{"compound": "Pb3CdSe4 (lead cadmium selenide)", "space_group": "Amm2", "system": "at 3 GPa", "method": "M08-SO", "calculated band gap [eV]": 2.56}
{"compound": "intermetallic Ag7Cd", "space_group": "Fm-3m", "method": "SCAN+rVV10", "calculated band gap [eV]": 0.00}
{"compound": "Ta5AlC2 (tantalum aluminum carbide)", "space_group": "P-6m2", "method": "DFT-HSE06", "calculated band gap [eV]": 0.00}
{"compound": "C5Cl2BrI2N", "space_group": "P2_1/c", "method": "DD-PBE0+SOC", "calculated band gap [eV]": 4.33}
{"compound": "Tl2O (thallium oxide)", "space_group": "R-3m", "method": "HSE06+D3(BJ)", "calculated band gap [eV]": 1.04}
{"compound": "intermetallic FePd4Ni4", "space_group": "C2/m", "system": "biaxially strained by +2% in the (100) plane", "method": "DFT-HSE06", "calculated band gap [eV]": 0.00}
{"compound": "FeCoRuGe", "space_group": "R3m", "method": "HISS", "calculated band gap [eV]": 0.00}
{"compound": "Mn6SSe4Te", "space_group": "P3m1", "method": "DFT-r2SCAN", "remark": "doubtful: so small a gap may close between the k-points", "calculated band gap [eV]": 0.08}
{"compound": "ordered Zn0.75Hg0.25Se0.5Te0.5", "space_group": "Amm2", "method": "DFT-HSE06", "calculated band gap [eV]": 1.25}
{"compound": "ordered Sc2Te0.75Se2.25", "space_group": "C2", "system": "(010)-plane biaxial strain: +4.5%, cell clamped out of plane", "method": "DFT-HSE06", "calculated band gap [eV]": 1.45}
{"compound": "intermetallic Ta5Nb4", "space_group": "I4/mmm", "system": "under uniaxial strain of +1.5% in the [001] direction", "method": "DFT-PBEsol", "calculated band gap [eV]": 0.00}
{"compound": "PbCd3Sn4Se2Te6", "space_group": "Pm", "system": "at the lattice parameters of Sn4PbGe3Se2Te6", "method": "DFT-HSE06", "calculated band gap [eV]": 0.00}
{"compound": "ordered Zn0.5Hg0.5SiP2", "space_group": "I-4", "method": "DFT-PBEsol", "calculated band gap [eV]": 1.45}
{"compound": "intermetallic CoCu5Pd3", "space_group": "Imm2", "system": "at 5 GPa", "method": "DFT-PBEsol", "calculated band gap [eV]": 0.00}
{"compound": "AgCuHgSnS4", "space_group": "I-4", "method": "CAM-B3LYP", "calculated band gap [eV]": 3.27}
{"compound": "HfTa2CrC4 (hafnium tantalum chromium carbide)", "space_group": "C2/m", "method": "r²SCAN+rVV10", "calculated band gap [eV]": 0.00}
{"compound": "Lu3ScHfN4 (lutetium scandium hafnium nitride)", "space_group": "Cm", "system": "[010], [100] shear strain component = +1.5%", "method": "optPBE-vdW", "calculated band gap [eV]": 0.00}
{"compound": "Nb3W5", "space_group": "Im-3m", "method": "HSE03+SOC", "calculated band gap [eV]": 0.00}
{"compound": "intermetallic TaNbNiAl5", "space_group": "Pmm2", "method": "optPBE-vdW", "calculated band gap [eV]": 0.00}
{"compound": "Pt7AlGe2 (platinum aluminum germanide)", "space_group": "I4/mmm", "method": "BEEF-vdW", "calculated band gap [eV]": 0.00}
{"compound": "Na2La2AsCl5", "space_group": "I4/mmm", "method": "PBE0", "calculated band gap [eV]": 1.20}
{"compound": "HfSn2SiO8", "space_group": "Pmmm", "method": "DFT-HSE06", "calculated band gap [eV]": 3.74}
{"compound": "YRh2AlGe (yttrium rhodium aluminum germanide)", "space_group": "P4/nmm", "method": "DFT-HSE06", "calculated band gap [eV]": 0.00}
{"compound": "Mg4PdRh", "space_group": "Cmmm", "method": "HSE12s", "calculated band gap [eV]": 0.00}